DFT results

formula	symmetry	case	functional	remark	ionization potential (IP) [eV]	measured
(110)-oriented monoclinic CuGaOS surface	P21/c, #14	8.9 Å slab	HSEsol	-	6.09	-
(110)-oriented tetragonal CuAsO4 surface	I41md, #109	6.7 Å slab	r2SCAN meta-GGA	-	7.92	-
(010)-oriented monoclinic KCN surface	Cc, #9	10.9 Å slab	optB86b-vdW	-	6.08	-
(010)-oriented triclinic RbSbF3Br surface	P-1, #2	20.4 Å slab	HISS	-	6.95	-
(110)-oriented B1 AgBr surface	-	14.0 Å slab	HSE06@PBE	-	6.47	AgBr (Fm-3m): ionisation energy = 6 eV (p-type)
(100)-oriented tetragonal YScIn2N4 surface	I-4m2, #119	7.1 Å slab	HSE06 hybrid DFT	-	4.26	-
(100)-oriented orthorhombic ordered Ga0.5Al0.5Sb surface	Pmn21, #31	13.0 Å slab	MS1	-	4.89	-
CuIrS2	-	(11-20) film, about 14 Å thick (on the ordered crystal's own axes)	optPBE-vdW	-	5.36	-
KCdAs	P4/nmm	(100) surface, 4.5 Å film	r2SCAN meta-GGA	-	2.61	-
(010)-oriented monoclinic Pb3SnSe2Te2 surface	Cm, #8	6.6 Å slab	r2SCAN meta-GGA	-	4.57	-
(001)-oriented triclinic KBr3 surface	P-1, #2	7.0 Å slab	r2SCAN meta-GGA	-	6.36	-
Mg2SeTe	P3m1	(11-20) surface, 8.8 Å film	HISS	-	6.79	-
(11-20)-oriented trigonal SrPtTeO6 surface	P312, #149	5.2 Å slab	DFT-LDA	-	6.36	-
(10-10)-oriented rhombohedral MgCN2 surface	R-3m, #166	7.5 Å slab	HSE06 hybrid DFT	-	4.39	-
(010)-oriented brookite TiO2 surface	-	4.6 Å slab	BLYP	-	7.80	TiO2 (anatase, I41/amd): ionisation energy = 7.3 eV (valence band maximum relative to vacuum)
ordered MoS1.5Te0.5	-	two-dimensional crystal	DFT (PBEsol)	doubtful	6.07	-
WTiO4	-	film, in (110) orientation,, t_film ≈ 7 Å, surface ∥ parent {100}_tet, Se replacing the outermost O	DFT (PBEsol)	-	5.25	-
monoclinic TiMn2S6	C2/m, #12	two-dimensional crystal, 1 ML	TM	-	5.74	-
MgPdF6	R-3	(10-10) surface, 4.3 Å film	HSE06 hybrid DFT	-	9.30	-
Pb4S3Se	Pmmn	(001) surface, 16.8 Å film	HSE06 hybrid DFT	-	4.94	-
(110)-oriented tetragonal SrAuAs surface	I41md, #109	7.7 Å slab	r2SCAN meta-GGA	-	3.85	-
(100)-oriented orthorhombic KGeNO surface	Pca21, #29	8.6 Å slab	DFT-LDA	-	4.80	-
(11-20)-oriented rhombohedral SrTiF6 surface	R-3m, #166	10.7 Å slab	HISS	-	11.88	-
(010)-oriented monoclinic Hg3SSe2 surface	Cc, #9	12.8 Å slab	HSE06 hybrid DFT	-	5.84	-